DFT results

compound  space group  case  theory  remark  highest zone-center phonon [cm⁻¹]
rhombohedral Mg₂Be₃STe₄  R3m, no. 160  -  GGA-PBEsol  without LO-TO splitting  589
rhombohedral CdIn₄P₄Se  R3m, no. 160  -  GGA-PBEsol  without LO-TO splitting  323
monoclinic SrTaP₂O₈  C2/m, no. 12  -  PET-OMAD-S (machine-learned potential)  without LO-TO splitting  1167
cubic ZrNi₄Au  F-43m, no. 216  -  r²SCAN  without LO-TO splitting  365
trigonal WCrSi₂C₄  P3m1, no. 156  using the WMoSi₂C₄ cell parameters  r²SCAN  without LO-TO splitting  784
Pb4SSe2Te  Cmmm  -  r²SCAN  without LO-TO splitting  166
rhombohedral Mg₂Hg₅S₇  R3m, no. 160  +4.5% [0001]/[1-100] shear strain  r²SCAN  without LO-TO splitting  376
tetragonal Rb₂TiCl₄Br₂  I4/mmm, no. 139  (001) plane strained biaxially by +2.4%  PET-OMat-S+D3(BJ) (machine-learned potential)  without LO-TO splitting  318
monoclinic Zr₂NiGe  P2₁/m, no. 11  -  GGA-PBEsol  without LO-TO splitting  250
rhombohedral ordered GeS₀.₂Se₀.₄Te₀.₄  R3m, no. 160  (0001) plane strained biaxially by +2%  PET-OMat-S (machine-learned potential)  without LO-TO splitting  225
orthorhombic calcium metagermanate perovskite  -  -0.5% [001] uniaxial strain  r²SCAN  without LO-TO splitting  796
monoclinic Sr₂As₂O₂S₃  C2/m, no. 12  -  GGA-PBEsol  without LO-TO splitting  699